copper [No. 225], Zr randomly substituted for Cu, defect-to-lattice-site ratio 12.0:100; DFT (PBEsol); typical distance from Zr to the nearest Zr 2.98 Å; typical distance from Zr to the nearest Cu 2.60 Å; typical distance from Cu to the nearest Cu 2.45 Å